SrNiH$_{6}$ (R$\bar{3}$m, no. 166)
functional: MACE-MPA-0+D3(BJ) (machine-learned potential)
bulk modulus K: 46 GPa

Pb$_{2}$Cd$_{3}$SnSe$_{6}$ (P3m1, no. 156)
functional: LAK
formation energy per atom: -0.60 eV atom⁻¹

SrMoSe$_{4}$ (I4$_{1}$/amd, no. 141)
functional: LAK
effective mass of electrons: 0.53 m_0

MoNi$_{2}$Zn (P4/mmm, no. 123)
functional: PET-OMat-S (machine-learned potential)
mean atomic volume: 12.6 Å³/atom

CoSi2 (I4/mcm)
functional: DFT-LDA
density of states N(E) averaged over approximately E$_{F}$ ± 0.2 eV: 0.348 states/eV per atom

CaO$_{2}$ (Pna2$_{1}$, no. 33)
functional: HSE
formation energy per atom: -2.03 eV atom⁻¹
experiment: CaO2 (CaC2 type, I4/mmm): formation enthalpy -157.5 kcal/mol (298 K)

Ti$_{2}$Pt$_{3}$S$_{3}$Se$_{7}$ (P3m1, no. 156), external pressure of 2 GPa
functional: GFN1-xTB (tight binding)
density of states N(E) averaged over approximately E$_{F}$ ± 0.4 eV: 0.937 states/eV per atom

GaAl5P4Sb2 (Cm), on the lattice of GaAl5P4As2
functional: r²SCAN
⟨d$_{NN}$⟩: 2.352 angstrom
mean Sb-site bond distance (CN = 4): 2.535 angstrom